r2SCAN+rVV10 predicts that an F atom (bonded to C; one of 3 alike) of intact adsorbed CF4 on bare monoclinic-phase ZrO2 (-111) substrate (adsorption density 0.75 nm⁻²) has a bond length F-C of 1.31 Å and a height above the adsorbate-free surface's top heavy atom of 3.3 Å.